Q: What does DFT-r2SCAN give for tetragonal Sr2InO3H (space group I4mm, no. 107)?
A: The hole effective mass mh* harmonically averaged over directions is 0.711 mₑ.